(001) ScPt₅Ge surface (P4/mmm) by DFT-r2SCAN → work function 5.11 eV
ScFeOs2Al2 (P-3m1), (10-12) surface by DFT-r2SCAN → work function 4.00 eV
(101) HfGa surface (Cmcm) by DFT-r2SCAN → work function 4.67 eV
CsY4Ge5 (Cmcm), (010) surface by DFT-r2SCAN → work function 1.81 eV
(131) FeCo₂Si₃ surface (Cmmm) by DFT-r2SCAN → work function 4.86 eV
(101̄2) Ta₄AlC₃ MAX phase surface by DFT-r2SCAN → work function 3.80 eV
(102) NiPd₅ surface (P4/mmm) by DFT-r2SCAN → work function 4.77 eV
(001) ordered NbGaGe₀.₅Si₀.₅ surface (Pmma) by DFT-r2SCAN → work function 4.20 eV
(001) NiGa₄ surface (I4/mmm), nonmagnetic calculation by DFT-r2SCAN → work function 3.76 eV
Ti2V2Au6N3 (R-3m), (0001) surface by DFT-r2SCAN → work function 5.12 eV
(001) Hf₆PtC₄Cl₃ surface (C2/m) by DFT-r2SCAN → work function 3.84 eV
(0001) Hf₅Ti₈Se₁₂S₁₄ surface (P3̄m1) by r²SCAN+rVV10 → work function 6.26 eV
(101̄) AgCu₂O₄ surface (P2₁/c) by DFT-r2SCAN → work function 5.96 eV
(0001) MgAlB₄ surface (P6/mmm) by r²SCAN+rVV10 → work function 4.11 eV
(101) LuGeSe₃ surface (P2₁/c) by r²SCAN+D4 → work function 5.49 eV
(102̄) Ti₆Ru₆OsAl surface (C2/m) by DFT-r2SCAN → work function 4.58 eV